* monoclinic hafnium zirconium tantalum telluride (HfZrTa$_{2}$Te$_{8}$) in P2/m, #10, under uniaxial strain of -1.2% in the [010] direction: r2SCAN+D3(BJ) N(E) within ~0.4 eV of E$_{F}$ 0.424 states/eV per atom, E$_{strain}$ 0.859 meV atom⁻¹, uniaxial tensile stress (negative in compression) -0.796 GPa
* monoclinic tantalum niobium phosphide (TaNb$_{2}$P$_{3}$) in C2/m, #12: GGA-PBEsol N(E) within ~0.4 eV of E$_{F}$ 0.579 states/eV per atom
* NbWAl10 in P312, +1.5% biaxial strain in the (0001) plane: revTPSS (remark: doubtful) N(E) within ~0.4 eV of E$_{F}$ 0.315 states/eV per atom
* monoclinic CrMnPGe in Cm, #8, under uniaxial strain of -2% in the [100] direction: LAK (remark: doubtful) N(E) within ~0.4 eV of E$_{F}$ 0.426 states/eV per atom, maximum local spin moment 2.642 Bohr magnetons
* beta-tantalum in P4$_{2}$/mnm, #136, under uniaxial strain of -3% in the [001] direction: GGA-PBEsol N(E) within ~0.4 eV of E$_{F}$ 0.835 states/eV per atom, E$_{strain}$ 11.45 meV atom⁻¹, uniaxial tensile stress (negative in compression) -6.711 GPa
* RuZrMo4N6 in P3m1: LDA N(E) within ~0.4 eV of E$_{F}$ 0.553 states/eV per atom
* orthorhombic hafnium molybdenum vanadium oxide (Hf$_{2}$MoVO$_{8}$) in Cmm2, #35: GGA-PBE (remark: doubtful: the average over energy may be far from the value at the Fermi level itself, and can even change the other way) N(E) within ~0.4 eV of E$_{F}$ 0.310 states/eV per atom, DOS spin polarization near E$_{F}$ 88.62 %
* CuNi2O4 in Fd-3m: GGA-PBEsol N(E) within ~0.4 eV of E$_{F}$ 0.677 states/eV per atom, DOS spin polarization near E$_{F}$ 40.31 %, shear modulus (VRH average) 45.15 GPa, Young's modulus (Voigt–Reuss–Hill average) 126.3 GPa, stiffness matrix element C11 241.5 GPa, stiffness matrix element C12 190.2 GPa
* MnZn4 in Im-3m, +2% uniaxial strain along [001], other dimensions held: GGA-PBE (remark: not the ground state; doubtful) N(E) within ~0.4 eV of E$_{F}$ 0.719 states/eV per atom
* NbW3S7Se in P3m1, -1% uniaxial strain along [1-100]: optB86b-vdW N(E) within ~0.4 eV of E$_{F}$ 0.192 states/eV per atom
* Mo3ReS4Se4 in P3m1, at 1 GPa: LDA N(E) within ~0.4 eV of E$_{F}$ 0.253 states/eV per atom, maximum local spin moment 0.000 Bohr magnetons
* rhombohedral cobalt palladium silicide (CoPdSi$_{4}$) in R$\bar{3}$m, #166: AM05 (remark: doubtful: the average over energy may be far from the value at the Fermi level itself, and can even change the other way) N(E) within ~0.4 eV of E$_{F}$ 0.233 states/eV per atom